First-principles data

- PoSe2 [R-3m]: r2SCAN+rVV10 ΔEf -0.13 eV per atom